First-principles data

Task: estimate the LDA on r2SCAN geometries result for the intrinsic stacking fault on (111) in BAs [F-43m] (under 3% compressive strain along the plane's normal, counting the work against that constant stress).
Answer: potential energy offset for electrons across the fault, cation-face side minus anion-face side -0.084 eV

Task: estimate the optB88-vdW//rev-vdW-DF2 result for the reaction AlH(Me-amd)* → Al(Me-amd)* + H* on Ir(111) (Me-amd: N,N'-dimethylacetamidinate) (remark: the same calculation in rev-vdW-DF2 missed its lab check; a bond is so stretched that an adsorbate may be little more than its pieces).
Answer: forward barrier Ea,fwd, referenced to the adsorbed reactant 0.22 eV

Q: What does r2SCAN with semicore states give for an O atom (bonded to 2 In and 2 Zn at 1.99 to 2.09 Å) in amorphous phase of In-Ga-Zn-O with 1:1:2 cation stoichiometry (defect-free quenched configuration #2) (remark: such values missed their lab check; a learned potential made the glass; the sign means little, as η is near 1)?
A: The ¹⁷O quadrupolar coupling constant C_Q is -2.06 MHz.

Q: What does B2GP-PLYP-D3(BJ)//ωB97X-D3(BJ) give for gaseous Si(NH2)(OMe)2 (name: amidodimethoxosilicon) (remark: not checked against measurements)?
A: The vertical ionisation energy (VIE) is 7.52 eV, the first adiabatic ionization energy is 5.74 eV, the vertical electron affinity (VEA) is 0.31 eV, the adiabatic electron affinity is 1.10 eV and the vertical detachment energy (VDE) of the anion is 2.01 eV.

Q: What does r2SCAN+rVV10 give for the reaction O-[C3H9Si]* + Hf(NMe2)4 → O-Hf(NMe2)3* + [C3H9Si]NMe2 (Hf(NMe2)4 = tetrakis(dimethylamido)hafnium) at a full inhibitor layer of (dimethylamino)trimethylsilane (bound by SiMe3(NMe2) + H* → SiC3H9* + C2H7N; 2.5 per nm²), less one molecule per cell, on native-oxide model for ruthenium consisting of a disordered RuO₂ layer on Ru(0001) with 3.8 OH per square nanometre (slab cell with a surface area of 1.57 nm²) (remark: not checked against measurements; its electronic state is in doubt; one patch of a glass that a learned potential made; other bonds change too)?
A: The ΔEr for non-interacting reactants going to non-interacting products is -1.18 eV.

Q: What does r2SCAN-D4/SMD//B3LYP-D4 give for the aqueous oxidation of the Si-Si bond of Si(OH)3-SiH3 (a cluster model of silicon) by HO2⁻ (no further explicit waters, etchant at 1 mol/L, multistep oxidation) (remark: this method missed its lab check; with so few waters the separated reactants lie too high, so the etchant seems too reactive)?
A: The G_rel of the reactant complex (RC) at 25 °C, with the infinitely separated reactants set to zero is -42.3 kJ mol⁻¹, the ΔG‡(TS1) vs. separated reactants (Si–O formation + H transfer, 25 °C) is -7.6 kJ mol⁻¹, the Gibbs free energy of the intermediate (adduct) relative to the separated reactants at 25 °C is -40.9 kJ mol⁻¹, the ΔG(TS2) vs. separated reactants (Si–O formation, Si–Si and O–O scission, H transfer, 25 °C) is -49.4 kJ mol⁻¹ and the G(product complex) − G(separated reactants) at 25 °C is -570.2 kJ mol⁻¹.

Task: estimate the r2SCAN+rVV10 result for adsorbed CH₄ on bare Ti(0001) (non-dissociative adsorption, θ = 0.84 nm⁻²) (remark: the slab's magnetism is unchecked; the slab's magnetism is probably much exaggerated; some Bader basins are ill defined).
Answer: sum of the net atomic Bader charges over the adsorbate -0.05 e

Task: estimate the r2SCAN+rVV10 result for C substituting for N in free-standing single-layer h-BN (remark: the carrier is lower when delocalised; the conduction band edge is a weakly bound state; such values missed their lab check).
Answer: E_CBM - E(+/0) 5.86 eV

Task: estimate the r2SCAN+rVV10//rev-vdW-DF2 result for Si₂H₆* → 2 SiH₃* on Cl-precovered Mo(110) (5.3 Cl/nm²) (lateral cell area: 1.12 nm²) (remark: not checked against measurements; an adsorbate has partly split; it may split as it lands; the layer rearranges into a higher form than its reference, and a lower one may exist).
Answer: energy change of the surface reaction, each species adsorbed on its own -0.76 eV

Task: estimate the r2SCAN-D4//ωB97X-D3(BJ) result for the gas-phase dissociative electron attachment e⁻ + SnF(dmamp) → Sn(dmamp) + F⁻ (dmamp: 1-dimethylamino-2-methyl-2-propoxo) (remark: not checked against measurements).
Answer: thermodynamic threshold energy at 0 K 2.21 eV

Q: What does HSE06 on r2SCAN geometries give for the intrinsic Frank partial in cubic ZnTe [No. 216] (b = 1/3⟨111⟩, line direction ⟨110⟩, stacking fault on (111), lowest-energy core structure found, dislocation dipole array with core separation 20 Å) (remark: this method missed its lab check)?
A: The highest occupied level relative to the bulk VBM, over both cores (bulk band gap 2.24 eV) is 0.86 eV and the lowest unoccupied level relative to the bulk VBM (over both cores, bulk band gap 2.24 eV) is 1.66 eV.

Q: What does rev-vdW-DF2 give for *CO₂ → *CO + *O on Al₃Ti(110) (Al-terminated)?
A: The oxygen-carbon distance in the activated complex (bond being broken) is 1.66 angstrom, the modulus of the imaginary harmonic frequency of the transition structure on a rigid slab is 241 cm⁻¹, the transition-state net Bader charge of the adsorbate is -2.08 e and the zero-point vibrational energy correction to the forward reaction barrier is -0.05 eV.

Task: estimate the DFT-r2SCAN result for a Zn atom (bonded to 4 O and 1 H; to 4 O without the defect; 1.89 Å from the defect) at an O vacancy holding one H (charge +1; as H on metal; the missing O was bonded to 2 Ga and 1 Zn; nearest metals Zn at 1.9 Å, Ga at 1.9 Å, Ga at 1.9 Å, Ga at 3.2 Å and Ga at 3.4 Å) in amorphous phase of In-Ga-Zn-O with 1:1:4 cation stoichiometry (remark: such values missed their lab check; a learned potential made the glass).
Answer: C_Q (e²qQ/h) of ⁶⁷Zn -15.5 MHz and quadrupolar asymmetry parameter ηQ 0.42

Task: estimate the LAK with a full core hole on r2SCAN geometries result for the O atom (of those within 4 Å) whose 1s level changes most at an O vacancy (charge +2) in amorphous InGaZnO4 of low density (4.75 g/cm³) (remark: such values missed their lab check; a learned potential made the glass; some sites include a lasting rearrangement of the glass).
Answer: maximum over 15 sites of the intensity-weighted mean energy of the O K-edge absorption in the 528–548 eV range, with 1 eV broadening and calibration to the measured ZnO peak 538.80 eV, O K-edge NEXAFS centroid variability between sites (1 SD, n = 15) 0.23 eV, site-averaged O K-edge onset shift ΔE_onset (15 sites, relative to the same atom in the defect-free cell) -0.17 eV, O K-edge absorption onset shift relative to the same atom without the defect, minimum over 15 sites -1.25 eV, defect-induced shift of the O K-edge XAS onset for the same atom (highest of 15 sites) 0.72 eV and site-to-site variation in the shift of the oxygen K-edge onset (1σ, 15 sites) 0.52 eV

Task: estimate the r2SCAN+rVV10 result for a top Hf atom (originally bonded to 6 F) carrying 2 Br (the surface has 2 F fewer) on amorphous-phase HfOF₂ (A = 1.39 nm² per surface cell) (remark: one site of one small amorphous model).
Answer: Bader charge of the Hf atom 2.66 e, sum of the Bader charges of the ligands -1.16 e, displacement of the Hf atom toward the vacuum -0.11 angstrom, shortest Hf–surface bond length 1.98 angstrom and number of remaining Hf–surface bonds 4

Task: estimate the DFT-HSE06 result for O on Se's site in free-standing monolayer PdSe2 (pentagonal) (remark: such sites, shapes and spins missed their lab check).
Answer: net spin magnetic moment (q = 0) 0.0 Bohr magnetons, d(O–Se) to the nearest neighbour at q = 0 1.82 angstrom, Bader charge of O for the defect in charge state 0 -1.01 e, net spin magnetic moment (q = -1) 1 Bohr magnetons, d(O–Se) to the nearest neighbour at q = -1 1.80 angstrom and Bader charge of O for the defect in charge state -1 -1.01 e